DFT results

Compound	Symmetry	System	Theory	Result
Cu2HgGeS2Te2	C2	+1% biaxial strain in the (010) plane	PET-OMat-S (machine-learned potential)	minimum optical phonon frequency ω_min at the Γ point (imaginary modes negative) 37.91 cm-1
AgH4WNS4	I-4	-	vdW-DF2	minimum optical phonon frequency ω_min at the Γ point (imaginary modes negative) -189.7 cm-1
CdZn3S4	Amm2	biaxially strained by +1.6% in the (001) plane, cell otherwise fixed	DFT-r2SCAN	minimum optical phonon frequency ω_min at the Γ point (imaginary modes negative) 54.95 cm-1; mean electronic dielectric constant ε∞ 5.481; long-wavelength refractive index n∞ averaged over polarisation directions 2.341
CsRb2KH4	P4/mmm	(001) in-plane biaxial strain of -3%	DFT-HSE06	minimum optical phonon frequency ω_min at the Γ point (imaginary modes negative) 43.29 cm-1
Rb2KTlCl4	P2/m	-	DFT (LDA)	minimum optical phonon frequency ω_min at the Γ point (imaginary modes negative) 36.66 cm-1
AgCuZn4	P4/mmm	-	DFT-PBEsol	minimum optical phonon frequency ω_min at the Γ point (imaginary modes negative) 92.64 cm-1
NaLaS2	R-3m	-	DFT-r2SCAN	minimum optical phonon frequency ω_min at the Γ point (imaginary modes negative) 110.6 cm-1; mean electronic dielectric constant ε∞ 4.749; long-wavelength refractive index n∞ averaged over polarisation directions 2.179; birefringence Δn (ne − no) -0.254
TiRhAg2	I4/mmm	at 4.5 GPa	PET-OMat-S (machine-learned potential)	minimum optical phonon frequency ω_min at the Γ point (imaginary modes negative) 111.7 cm-1